Computed values

(213)-oriented W₄ReB₂P surface in I4/mcm, no. 140 by r²SCAN -> vacuum work function 4.78 eV
Ti8O13 in R-3 by r2SCAN+U -> cell volume per atom 12.1 Å^3/atom
SnTe2 in P-3m1, (0001) surface by r²SCAN -> specific surface energy 0.04 J m-2
Mg2SnSiP4 in I-4 by HSE06 -> calculated VBM–CBM gap 2.32 eV
In₄SnSe₄ in I4̄, no. 82, H interstitial by r2SCAN+rVV10, against HSE06's band edges -> EC − ED 0.22 eV, acceptor ionisation energy (EA − EV) 1.09 eV, ionization energy of the deepest defect level, measured from the nearer band edge 0.22 eV, formation energy of H_i⁺ at the VBM 0.57 eV
Cu₂HfI₆ in P1, no. 1 by r²SCAN -> ε∞ (r2SCAN) 5.07
MgCu₆Ga₆ in Immm, no. 71 by r²SCAN -> G 44 GPa, E-modulus 116 GPa
NaCaMg₄Cr₄Si₅O₂₀(AsO₄) in I4̄c2, no. 120 by r2SCANh -> formation energy from the elements -2.77 eV atom⁻¹
Cs₂NiAl₄Si₂ in Ccce, no. 68 by r2SCAN+rVV10 -> cell volume per atom 23.6 Å^3/atom
(113̄)-oriented Ni₄Pt₅ surface in C2/m, no. 12 by RPBE -> E_ads(H) from RPBE -0.36 eV, ΔE_ads(OH) at the RPBE level 0.39 eV, RPBE ΔΔE_ads (H − OH) -0.75 eV
YSc2PbN in P4/mmm by r²SCAN -> bulk elastic modulus 103 GPa
(101̄2)-oriented Sc₂WRe₃ surface in P6₃/mmc, no. 194 by r²SCAN -> vacuum work function 3.80 eV
Ir₃AlSi₃ in P4₁, no. 76 by GGA-PBEsol -> G 103 GPa, E-modulus 265 GPa
SrZnSi in P6₃/mmc, no. 194 by LDA -> formation energy from the elements -0.47 eV atom⁻¹
LaDyAl₂O₆ in R32, no. 155 by r²SCAN (remark: 4f moments left out) -> magnetic moment 0.00 μB/atom
In₆Al₆SbAs₁₁ in P222₁, no. 17 by r2SCAN+rVV10 -> bulk elastic modulus 67 GPa
(112̄3)-oriented Pt₂ZrAl surface in P6₃/mmc, no. 194 by GGA-PBEsol -> specific surface energy 2.26 J m-2
Cs₄TaAsS₃ in P1, no. 1 by HSE06+D3 -> formation energy from the elements -1.19 eV atom⁻¹
LaZr₄C₂N₃ in R3̄m, no. 166 by GGA-PBEsol -> formation energy from the elements -1.44 eV atom⁻¹
Be₃₁ZnC₁₆ in I4̄3m, no. 217 by r²SCAN -> D_calc 2.70 g/cm3, ΔE vs. competing phases 47 meV/atom, atomization energy per atom 5.26 eV atom⁻¹
PtSi in I4/mcm, no. 140 by r²SCAN -> G 41 GPa, E-modulus 112 GPa
KNa₁₁Rh₆F₃₆ in P321, no. 150 by HSE06 -> formation energy from the elements -2.27 eV atom⁻¹
GaSbO4 in P-421m by HSE06 -> calculated VBM–CBM gap 3.09 eV
Cs₂MgBr₄ in I4/mmm, no. 139 by r2SCAN+rVV10 -> bulk elastic modulus 20 GPa